First-principles data

According to RPBE on r²SCAN+rVV10 geometries, a wurtzite-type AlN(0001) layer contacted on both sides by grounded RuAl(110) electrodes (8 cation planes in the film, lattice mismatch taken up by straining the CsCl-type RuAl, sharp-interface monodomain model) (remark: the same calculation in r2SCAN+rVV10 missed its lab check; the electrode is strained by up to 6.2%; an electrode reconstructed; includes any change in the interface's bonding) has a change in the electron barrier on polarization switching (pointing away from the electrode minus toward it) of -0.31 eV.
According to HSE06 hybrid DFT, Ga adsorbed on free-standing single-layer GaTe (remark: not checked against measurements) has a formation energy when neutral (from solid Ga) of 1.81 eV, a formation energy when neutral (Ga-rich) of 1.81 eV and a formation energy when neutral (Te-rich) of 2.74 eV.
According to r²SCAN+rVV10, the cross-layer W_SV_S complex in suspended monolayer 2H-WS₂ (remark: such values missed their lab check) has a transition level above valence band (+2/+1) of -0.63 eV, a transition level below conduction band (+2/+1) of 2.60 eV, a transition level relative to the vacuum level (+2/+1) of -6.58 eV, a transition level above valence band (+1/0) of 0.42 eV, a transition level below conduction band (+1/0) of 1.55 eV and a transition level relative to the vacuum level (+1/0) of -5.53 eV.
According to ωB97M-V//ωB97X-D3(BJ), the TeCl⁺ + H + 2e⁻ channel in electron ionization of gaseous TeHCl (remark: not checked against measurements) has a thermochemical threshold energy at 0 K of 11.43 eV.
At the HSE06-D3(BJ)//r²SCAN+rVV10 with a CCSD(T) cluster correction level, the etch step (*Ge)SiF3 + H(g) → *Ge• + SiHF3(g) (H• breaking the last Si-Ge back bond, from the Si side; once the site has reacted with 2 F2) on F-terminated Si₀.₅Ge₀.₅(100)-(2×1) surface with one F per dimer atom (initial bond lengths at one Si site: Si–F 1.56, 1.59, 1.59 Å, Si–Ge 2.36 Å, cell area 1.22 nm²) (remark: not checked against measurements; one random arrangement of the alloy) shows an adsorption energy before reaction (negative if bound) of -0.02 eV.
At the r2SCAN meta-GGA level, an interstitial H atom (Hᵢ) in MoSi₂ (I4/mmm, tetragonal) (remark: not checked against measurements) shows a formation energy relative to that of H's most stable site (extreme Mo-rich limit, where a native defect costs no energy) of 0.93 eV, a formation energy relative to that of H's most stable site (extreme Si-rich limit, where a native defect costs no energy) of 0.66 eV and a formation energy relative to that of H's most stable site (chemical potentials midway between their two extremes) of 0.00 eV.
At the HISS + one-dimensional multiphonon theory with HSE06 coupling level, a Pd substitutional (Pd_Si) in diamond cubic Si (Fd3̄m, cubic) (N↑ − N↓ equivalent to 1 μB at q = +1 and 0 μB at q = 0) (remark: the spin is unsure; a lower electronic state was found; the carrier changes its orbital on the way; such values missed their lab check badly, and real capture can be far faster) shows a direct multiphonon capture cross-section at 300 K (hole capture at charge 0) of 4.7e-16 cm².
At the DFT (PBEsol) level, the band of the antisymmetric Al-N stretch of NH bonded to three Al (mixed with the skeletal bend at NH bonded to three Al; one mode per cell) at the reacting site after the step N-H* + HfCl4 → N-HfCl3* + HCl on (NH₂ + H)/AlN(101̄0) at full coverage (one NH₂ atop each surface Al, one H atop each surface N) (simulation cell of 0.9 nm²) (remark: the product may have lower forms; less sure, as it couples to atoms that were held) shows a harmonic wavenumber of 682 cm-1.
According to PW6B95-D3(BJ)//ωB97X-D3(BJ), an intermediate in the gas-phase ligand metathesis MoBr₄ + AlCl₃ → MoBr₃Cl + AlBrCl₂ (total spin 1, having the pre-existing bonds as well as the new ones) (remark: not checked against measurements) has an enthalpy at 298 K relative to the separated reactants of -79.1 kJ/mol.
According to harmonic transition-state theory on r²SCAN+rVV10//rev-vdW-DF2, the reaction Al(C2H5)F2* → Al(C2H5)F* + F* on Al/Co-terminated CoAl(110) (remark: the same calculation in rev-vdW-DF2 missed its lab check on barriers; the slab's lower magnetic state isn't used) has a log10 of the forward rate constant in s⁻¹ (200 °C) of 8.0, a log10 of the forward rate constant in s⁻¹ (300 °C) of 8.9, a log10 of the forward rate constant in s⁻¹ (400 °C) of 9.5, a log10 of the backward rate constant in s⁻¹ (300 °C, per site at unit coverages) of 12.2 and a log10 of the reaction probability per collision from the gas (300 °C) of 0.0.
According to r²SCAN-D4//PBE0-D3(BJ), the gas-phase reaction Co(Me-amd)2 → Co(Me-amd)(CH3) + CH3NCNCH3 (Me-amd: N,N'-dimethylacetamidinate) (remark: not checked against measurements; a ground state's spin is unsure) has a reaction enthalpy at 298 K of 226.3 kJ/mol.
According to HSE06 on r²SCAN geometries, an O atom (bonded to 4 In; 3.76 Å from the defect) at interstitial H (charge -1; as H on metal; nearest metals Zn at 1.6 Å, Zn at 1.7 Å, In at 3.0 Å, Zn at 3.3 Å and In at 3.4 Å) in amorphous InZnO_x (In/Zn = 2/1) (remark: such values missed their lab check; a learned potential made the glass; usually not the lowest form at this charge) has a quadrupole coupling C_Q of ¹⁷O of -1.42 MHz.
According to LAK on r²SCAN geometries, a Zn atom (bonded to 5 O; 3.39 Å from the defect) at interstitial H (charge -1; as a hydroxyl; nearest metals Zn at 2.5 Å, Zn at 2.6 Å, In at 2.7 Å, In at 2.9 Å and Zn at 2.9 Å) in amorphous indium gallium zinc oxide with an atomic ratio of In:Ga:Zn = 2:1:3 (remark: such values missed their lab check; a learned potential made the glass; it may ionize in a larger cell; metals trap two of the electrons, and in HSE06 such forms are almost never as stable as charge +1) has a quadrupole coupling C_Q of ⁶⁷Zn of -28.1 MHz.
According to r2SCAN meta-GGA, interstitial H in amorphous In-Ga oxide (In:Ga = 1:5) (charge +1, as a hydroxyl whose O is bonded to Ga at 1.95 Å, Ga at 2.24 Å, In at 2.24 Å, with the next O 1.57 Å from H) (remark: a learned potential made the glass; this method's wavenumbers just missed their lab check) has a harmonic O-H stretch wavenumber of 3066 cm-1, a O-H bond length of 0.995 Å and a Bader charge of H of 0.63 e.
At the DFT (PBEsol) level, substitutional Al on the Ru sublattice paired with a single Ru vacancy in Ru₂Al₃ (I4/mmm, tetragonal) (remark: the same calculation in r2SCAN missed its lab check on diffusion in compounds; uses lower magnetic states in which it wasn't relaxed) shows a migration barrier (in the basal plane) of 2.40 eV, an activation energy of diffusion, formation plus migration (in the basal plane, stoichiometric crystal at 300 °C) of 5.96 eV, a migration barrier counted from the lowest metastable state on its path (in the basal plane) of 1.31 eV, a migration barrier (along c) of 3.04 eV and an activation energy of diffusion, formation plus migration (along c, stoichiometric crystal at 300 °C) of 6.61 eV.
At the rev-vdW-DF2 with HSE06 band edges level, a substitutional Nb impurity at the Zr site (Nb_Zr) in ferroelectric orthorhombic ZrO₂ (chemical potentials referenced to the elemental phases) (remark: not checked against measurements) shows a formation energy with Fermi level in mid gap of 2.11 eV and a most stable charge with Fermi level in mid gap of 1 e.
According to rev-vdW-DF2, adsorbed P atom on Ru(101̄5) (remark: this method missed its lab check) has a formation energy (against PH3(g) and H2(g)) of -2.98 eV.
At the ωB97X-D3(BJ) level, gaseous CBr3 (name: tribromomethyl radical) shows a zero-point energy of 0.158 eV.
According to LDA on r²SCAN+rVV10 geometries, the 180° DW on (101̄0) in wurtzite-type MgSe (IDB* zigzag inversion domain boundary, +3% biaxial strain perpendicular to the c axis) (remark: not checked against measurements) has a wall energy of 59 mJ/m² and a barrier for the whole wall to move one step of 110.1 mJ/m².
At the r2SCAN meta-GGA level, an O atom (bonded to 3 In and 1 Ga; to 2 In and 1 Ga without the defect; 2.85 Å from the defect) at an O vacancy (charge 0; the missing O was bonded to 3 In and 1 Ga; nearest metals In at 2.1 Å, In at 2.1 Å, Ga at 2.2 Å, In at 2.4 Å and In at 2.6 Å) in amorphous In-Ga-Zn oxide (In:Ga:Zn = 3:1:1) (remark: such values missed their lab check; a learned potential made the glass; it may ionize in a larger cell) shows a quadrupole coupling C_Q of ¹⁷O of 1.93 MHz and a field-gradient asymmetry η of 0.15.
At the r2SCAN meta-GGA level, an O atom (bonded to 2 Ga and 1 Zn; 2.72 Å from the defect) at an O vacancy (charge 0; the missing O was bonded to 1 In, 2 Ga and 1 Zn; nearest metals Ga at 1.7 Å, Zn at 1.8 Å, In at 2.4 Å, Ga at 2.5 Å and Ga at 3.4 Å) in low-density amorphous InGaZnO₄ (5.53 g/cm³) (remark: such values missed their lab check; a learned potential made the glass) shows a quadrupole coupling C_Q of ¹⁷O of 5.81 MHz and a field-gradient asymmetry η of 0.36.
According to optB88-vdW//r²SCAN+rVV10, the reaction O-H* + HfCp(NMe2)3 → O-Hf(C5H5)(NMe2)2* + HNMe2 (HfCp(NMe2)3 = (cyclopentadienyl)tris(dimethylamido)hafnium) at a full inhibitor layer of butyl(dimethylamino)dimethylsilane (bound by SiMe2(nBu)(NMe2) + H* → SiC6H15* + C2H7N; 2.1 per nm²) on amorphous SiO₂ with 4.1×10¹⁴ OH/cm² (supercell area of 1.45 nm²) (remark: not checked against measurements; a spectator ligand has slipped on or left its metal; one patch of a glass that a learned potential made; the slab has a lower form) has a reaction energy (from the separated reactants to the adsorbed products) of -0.33 eV.
At the r²SCAN+rVV10 with HSE06 band edges level, an interstitial C atom (Cᵢ) in 2H-MoS₂ (remark: a lower state may be missing) shows a zero phonon line (electron capture at charge 0) of 0.79 eV, a relaxation energy (electron capture at charge 0) of 0.45 eV, a mean phonon energy (electron capture at charge 0) of 23 meV, a lower bound on the Huang Rhys factor (electron capture at charge 0) of 19.9 and a classical barrier to nonradiative capture (electron capture at charge 0) of 0.06 eV.
According to ωB97M-V//ωB97X-D3(BJ), the gas-phase dissociative ionization e⁻ + B(vinyl)Cl2 → BCl2⁺ + C2H3 + 2 e⁻ (remark: not checked against measurements) has a thermochemical threshold energy at 0 K of 12.26 eV.
At the r2SCAN meta-GGA level, TiN (Fm-3m) (under a constant hydrostatic tension of 2 GPa, in tension along [111], other stresses relaxed, stress and strain counted from the hydrostatic state) shows a strain enthalpy (at 1% tensile strain) of 1.4 meV/atom, a strain enthalpy (at 2.5% tensile strain) of 8.3 meV/atom, a strain enthalpy (at 5% tensile strain) of 32.5 meV/atom, a strain enthalpy (at 7.5% tensile strain) of 71.7 meV/atom, a strain enthalpy (at 10% tensile strain) of 124.9 meV/atom and a strain enthalpy (at 12.5% tensile strain) of 191.3 meV/atom.
According to transition-state theory on rev-vdW-DF2//r²SCAN+rVV10, the reaction benzaldehyde → C7H5O* + H* (by C-H scission) on clean Mo(110) (1.12 nm² periodic slab, gas held at 10 Pa) (remark: this method missed its lab check on sticking probabilities) has a Arrhenius activation energy of the reaction from the adsorbed state (250 °C) of 0.54 eV, a log10 of the rate constant of the reaction from the adsorbed state in s⁻¹ (250 °C) of 7.9, a log10 of the reverse rate constant in s⁻¹ (250 °C) of 5.0 and a log10 of the reaction probability per collision (250 °C) of 0.0.
At the r²SCAN+rVV10 level, a full inhibitor layer of (dimethylamino)trimethylsilane (bound by SiMe3(NMe2) + H* → SiC3H9* + C2H7N) on amorphous Ta₂O₅ with 4.7×10¹⁴ OH/cm² (A = 1.27 nm², θ = 3.9 molecules nm⁻²) (remark: one patch of a glass that a learned potential made; the slab has a lower form) shows a mean length of the Si-O bonds to the surface of 1.66 Å, a mean Bader charge of a molecule's largest adsorbed fragment of 0.86 e and a change in the cell's dipole moment from the uninhibited surface (positive if its positive end points outward) of 0.23 e Å.
According to r²SCAN+rVV10, the rutile modification of TiO₂ ((101) epilayer on IrO₂ with no strain relaxation, P21/c structure, axes of the rutile prototype) (remark: this method missed its lab check; r2SCAN+rVV10 missed a lab check of how strain shifts anatase's soft mode; undoped rutile TiO2 comes out much too soft) has a soft-mode frequency along a of 113 cm-1, a soft-mode frequency along b of 140 cm-1, a soft-mode frequency along c of 113 cm-1, a soft-mode share of the ionic permittivity along a of 0.82, a soft-mode share of the ionic permittivity along b of 0.96 and a soft-mode share of the ionic permittivity along c of 0.26.
At the DD-r²SCAN level, the complex formed by a substitutional P impurity at the Si site and a substitutional N impurity at the C site (P_Si–N_C) in 4H-SiC (ground-state configuration in each charge state) (remark: not checked against measurements) shows a relaxation volume (charge 0) of 0.3 Å³, a slope of the formation energy with tensile biaxial strain in the (001) plane (charge 0) of -57 meV/%, a slope of the formation energy with tensile strain under uniaxial stress along [100] (charge 0, minimum over orientations) of -62 meV/% and a slope of the formation energy with tensile strain under uniaxial stress along [100] (charge 0, maximum over orientations) of 56 meV/%.
According to r²SCAN+rVV10, the reaction O-[C3H9Si]* + Hf(OtBu)4 → O-Hf(OtBu)3* + [C3H9Si]OtBu (Hf(OtBu)4 = tetrakis(tert-butoxo)hafnium) at a full inhibitor layer of (dimethylamino)trimethylsilane (bound by SiMe3(NMe2) + H* → SiC3H9* + C2H7N; 2.5 per nm²), less one molecule per cell, on amorphous HfO₂ with 6.7×10¹⁴ OH/cm² (supercell area of 1.19 nm²) (remark: not checked against measurements; one patch of a glass that a learned potential made; the separated products may be too high) has a reaction energy (from the separated reactants to the separated products) of -0.41 eV.
According to rev-vdW-DF2, the reaction Ir(cyclo[CCH2CH2CHCHCH2CH2CH])(EtCp)* → Ir(EtCp)* + cyclo[CCH2CH2CHCHCH2CH2CH]* on Ir(111) (remark: this method missed its lab check; no saddle was found on the path) has an energy of the proposed path's top above the adsorbed reactant of 1.37 eV.
At the r²SCAN+rVV10 level, the reaction Si-O + HCl → Si-Cl + H-O of one molecule with one Si-O bond in porous organosilicate glass (SiCOH) with two methyl groups to three Si (modelled as Si27C18O45H54) (at one 1.63 Å bond picked for a low product, with the attacked Si bonded to 3 O and 1 C, and the leaving O to 2 Si at an angle of 151° to the bond, before the molecule comes) (remark: the glass is a bond-switching model) shows a Bader charge of the attacked Si of 3.16 e and a Bader charge of the leaving O of -1.65 e.